Task: estimate the PBEsol result for fluorite cadmium(II) fluoride (12 GPa).
Answer: hole effective mass (harmonic mean over directions) 2.825 mₑ

Q: What does r2SCAN+D3(BJ) give for cubic boron nitride?
A: The hole effective mass (harmonic mean over directions) is 0.503 mₑ.

Q: What does PBEsol give for wurtzite BP in P63mc?
A: The hole effective mass (harmonic mean over directions) is 0.363 mₑ.

Task: estimate the GLLB-SC result for ZB indium(III) phosphide (biaxially strained by +1.5% in the (001) plane).
Answer: hole effective mass (harmonic mean over directions) 0.165 mₑ
Experimentally, unstrained InP (zincblende, F-43m) has a hole mass of 0.6 m_e.

Q: What does GFN1-xTB (tight binding) give for gamma-cuprous bromide in F-43m?
A: The hole effective mass (harmonic mean over directions) is 2.054 mₑ.
As measured, CuBr (F-43m) has a hole mass of 1.4 m_e (weighted average).

Q: What does r2SCAN give for calcite calcium carbonate in R-3c (-1.5% uniaxial deformation along [0001])?
A: The hole effective mass (harmonic mean over directions) is 2.641 mₑ.

Task: estimate the PBEsol result for half-Heusler ScNiSb (5 GPa) (remark: doubtful: the gap is so narrow that the bands may be inverted).
Answer: hole effective mass (harmonic mean over directions) 0.368 mₑ

Task: estimate the PBEsol result for In2AlPSb2 in I-4m2 (remark: doubtful: the gap is so narrow that the bands may be inverted).
Answer: hole effective mass (harmonic mean over directions) 0.056 mₑ

Task: estimate the PBE result for CaMg2As2 in P-3m1.
Answer: hole effective mass (harmonic mean over directions) 0.239 mₑ

Task: estimate the AM05 result for In2GaN3 in Immm (remark: doubtful: the gap is so narrow that the bands may be inverted).
Answer: hole effective mass (harmonic mean over directions) 0.635 mₑ

Q: What does optB88-vdW give for zinc-blende aluminum antimonide ([111] axis strained by +2.25%, remaining dimensions unchanged)?
A: The hole effective mass (harmonic mean over directions) is 0.151 mₑ, the strain energy Es is 4.549 meV atom⁻¹ and the applied uniaxial stress (σ > 0 for tension) is 2.138 GPa.
In the lab, unstrained AlSb (F-43m) shows a hole mass of 0.4 m_e (mean value).

Q: What does PBE give for zircon-type hafnium orthosilicate?
A: The hole effective mass (harmonic mean over directions) is 2.409 mₑ.

Task: estimate the PBE result for B1 barium sulphide.
Answer: hole effective mass (harmonic mean over directions) 0.582 mₑ

Task: estimate the PBEsol result for zinc-blende CdS in F-43m (-2.25% biaxial strain in the (111) plane).
Answer: hole effective mass (harmonic mean over directions) 0.274 mₑ, Voigt–Reuss–Hill shear modulus 16.41 GPa, VRH Young's modulus 45.54 GPa, strain energy Es 7.919 meV atom⁻¹ and average in-plane normal stress (+ tensile, − compressive) -2.249 GPa
Experimentally, unstrained CdS (P63mc) has a shear modulus of 15 GPa and a Young's modulus of 45 GPa. Experimentally, unstrained CdS (phase not stated) has a hole mass of 0.8 m_e (weighted average).

Task: estimate the GLLB-SC result for hexagonal potassium antimonide (remark: doubtful).
Answer: hole effective mass (harmonic mean over directions) 2.095 mₑ

Task: estimate the PBEsol result for wurtzite AlN in P63mc (+3% uniaxial strain along [1-100]).
Answer: hole effective mass (harmonic mean over directions) 0.663 mₑ, strain energy Es 9.103 meV atom⁻¹ and applied uniaxial stress (σ > 0 for tension) 9.461 GPa

Q: What does PBEsol give for rock-salt cesium bromide (remark: doubtful)?
A: The hole effective mass (harmonic mean over directions) is 1.380 mₑ.

Task: estimate the PBEsol result for rosiaite (lead metaantimonate) (+2% biaxial strain in (0001), no Poisson relaxation).
Answer: hole effective mass (harmonic mean over directions) 0.700 mₑ, strain energy Es 11.25 meV atom⁻¹ and average in-plane normal stress (+ tensile, − compressive) 6.263 GPa

Task: estimate the r2SCAN result for CsAu in Pm-3m (-3.6% uniaxial strain along [001], other dimensions held).
Answer: hole effective mass (harmonic mean over directions) 0.162 mₑ

Task: estimate the r2SCAN+D3(BJ) result for B3 beryllium sulphide (9 GPa).
Answer: hole effective mass (harmonic mean over directions) 0.444 mₑ

Q: What does PBE+rVV10L give for AlBNAs in R3m (remark: doubtful: the gap is so narrow that the bands may be inverted)?
A: The hole effective mass (harmonic mean over directions) is 0.306 mₑ.

Q: What does PW91+SOC give for ordered Sc0.5Ga0.5N in P3m1 (fixed ScInN2 cell) (remark: doubtful)?
A: The hole effective mass (harmonic mean over directions) is 0.509 mₑ.

Task: estimate the PBEsol result for zinc-blende ZnSe in F-43m (biaxially strained by +0.75% in the (001) plane).
Answer: hole effective mass (harmonic mean over directions) 0.212 mₑ, strain energy Es 0.542 meV atom⁻¹ and average in-plane normal stress (+ tensile, − compressive) 0.580 GPa
In the lab, unstrained ZnSe (zincblende, F-43m) shows a hole mass of 0.6 m_e.

Q: What does PBEsol give for SrGaSiH in P3m1 (+1% biaxial strain in the (0001) plane) (remark: doubtful: the gap is so narrow that the bands may be inverted)?
A: The hole effective mass (harmonic mean over directions) is 0.538 mₑ.

Task: estimate the LAK result for Al3AsSb2 in P3m1 ([0001] axis strained by +3%, remaining dimensions unchanged).
Answer: hole effective mass (harmonic mean over directions) 0.207 mₑ, strain energy Es 9.339 meV atom⁻¹ and applied uniaxial stress (σ > 0 for tension) 3.444 GPa

Task: estimate the LDA result for cubic aluminium phosphide (+0.8% uniaxial deformation along [001]).
Answer: hole effective mass (harmonic mean over directions) 0.346 mₑ, strain energy Es 0.335 meV atom⁻¹ and applied uniaxial stress (σ > 0 for tension) 0.699 GPa

Q: What does LDA give for cubic boron arsenide (+4.5% uniaxial deformation along [111])?
A: The hole effective mass (harmonic mean over directions) is 0.245 mₑ.

Q: What does r2SCAN+D3(BJ) give for zinc-blende ZnS in F-43m (biaxially strained by +2.4% in the (001) plane)?
A: The hole effective mass (harmonic mean over directions) is 0.398 mₑ, the strain energy Es is 6.151 meV atom⁻¹ and the average in-plane normal stress (+ tensile, − compressive) is 2.155 GPa.
When unstrained ZnS (zincblende, F-43m) is measured, the hole mass is 0.59 m_e (300 K).

Q: What does PBE give for HfNiGe in F-43m (biaxially strained by -2.4% in the (001) plane)?
A: The hole effective mass (harmonic mean over directions) is 0.497 mₑ, the strain energy Es is 16.76 meV atom⁻¹ and the average in-plane normal stress (+ tensile, − compressive) is -7.215 GPa.

Task: estimate the PBEsol result for vacancy-ordered double perovskite rubidium hexachlorozirconate in Fm-3m (fixed Rb2TiCl6 cell) (remark: doubtful).
Answer: hole effective mass (harmonic mean over directions) 1.393 mₑ

Task: estimate the LDA result for cesium silver antimony chloride double perovskite in Fm-3m.
Answer: hole effective mass (harmonic mean over directions) 0.395 mₑ

Task: estimate the GLLB-SC result for ScAl2N3 in P3m1 (+1% uniaxial strain along [0001]).
Answer: hole effective mass (harmonic mean over directions) 0.877 mₑ